{"formula": "dhcp lanthanum(10-11) surface", "observed": "La (α, hexagonal, P63/mmc): work function = 3.5 eV", "xc": "PBE", "vacuum work function [eV]": 3.00}
{"formula": "SrIr2Ge2", "sg": "I4/mmm", "case": "(001) surface", "xc": "r²SCAN+rVV10", "vacuum work function [eV]": 1.77}
{"formula": "AuLa(1 0 0) surface", "sg": "Pnma, No. 62", "xc": "PBE", "vacuum work function [eV]": 3.65}
{"formula": "RhCaSi(1 0 1) surface", "sg": "Pnma, No. 62", "xc": "r2SCAN", "vacuum work function [eV]": 2.44}
{"formula": "W2BS2", "sg": "P63/mmc", "case": "(0001) surface", "xc": "r2SCAN", "vacuum work function [eV]": 5.85}
{"formula": "PaPd3Se4(0 0 1) surface", "sg": "P42/mmc, No. 131", "xc": "r²SCAN+rVV10", "vacuum work function [eV]": 5.45}
{"formula": "AcBaTe2(10-14) surface", "sg": "R-3m, No. 166", "xc": "r2SCAN", "vacuum work function [eV]": 2.27}
{"formula": "Ir2Lu5(1 1 -1) surface", "sg": "C2/c, No. 15", "xc": "r2SCAN", "vacuum work function [eV]": 3.21}
{"formula": "alpha-molybdenum disilicide(0 0 1) surface", "sg": "I4/mmm, No. 139", "observed": "MoSi2 (I4/mmm): work function = 4.5 eV", "xc": "PBE", "vacuum work function [eV]": 4.47}
{"formula": "Zr3Sc(1 1 1) surface", "sg": "Pm-3m, No. 221", "xc": "PBE", "vacuum work function [eV]": 4.05}
{"formula": "KNi2As2", "sg": "C2/m", "case": "(001) surface, no spin", "xc": "r2SCAN", "vacuum work function [eV]": 0.99}
{"formula": "Pt2Ba2SiAs(1 0 2) surface", "sg": "P21, No. 4", "xc": "r2SCAN", "vacuum work function [eV]": 3.02}
{"formula": "Al3Cu2(01-12) surface", "sg": "P-3m1, No. 164", "xc": "r2SCAN", "vacuum work function [eV]": 4.59}
{"formula": "TlIrHf4(1 0 3) surface", "sg": "P4/mmm, No. 123", "xc": "r2SCAN", "vacuum work function [eV]": 4.22}
{"formula": "rock-salt yttrium antimonide(1 0 0) surface", "xc": "PBE", "vacuum work function [eV]": 4.08}
{"formula": "Pd2BaSi(1 3 1) surface", "sg": "Cmcm, No. 63", "xc": "r2SCAN", "vacuum work function [eV]": 3.16}
{"formula": "HfSiS(0 0 1) surface", "sg": "P4/nmm, No. 129", "xc": "r²SCAN+rVV10", "vacuum work function [eV]": 4.72}
{"formula": "NaHf4OsBi2", "sg": "I4/mcm", "case": "(110) surface", "xc": "r2SCAN", "vacuum work function [eV]": 3.35}
{"formula": "PdAcP(0001) surface", "sg": "P63/mmc, No. 194", "xc": "r2SCAN", "vacuum work function [eV]": 2.35}
{"formula": "RhNb(1 0 1) surface", "sg": "P4/mmm, No. 123", "xc": "r²SCAN+rVV10", "vacuum work function [eV]": 4.65}
{"formula": "In3YTe4(1 1 0) surface", "sg": "Pm-3m, No. 221", "xc": "r²SCAN+rVV10", "vacuum work function [eV]": 4.39}
{"formula": "LiLu2Ir", "sg": "Fm-3m", "case": "(111) surface", "xc": "r2SCAN", "vacuum work function [eV]": 2.72}
{"formula": "Zr4Te3(0 0 1) surface", "sg": "C2/m, No. 12", "xc": "r²SCAN+rVV10", "vacuum work function [eV]": 3.73}
{"formula": "SrLi2Ge(0 1 1) surface", "sg": "Pmmn, No. 59", "xc": "PBE", "vacuum work function [eV]": 2.22}